Q: What does HSE06 on r²SCAN geometries give for a Ga atom (bonded to 4 O; 2.97 Å from the defect) at an O vacancy (charge +2; the missing O was bonded to 2 In and 1 Ga; nearest metals Ga at 2.4 Å, In at 2.5 Å, In at 2.5 Å, Ga at 3.0 Å and Zn at 3.1 Å) in non-crystalline InGaZnO4 (remark: such values missed their lab check; a learned potential made the glass)?
A: The quadrupole coupling C_Q of ⁷¹Ga is 24.1 MHz.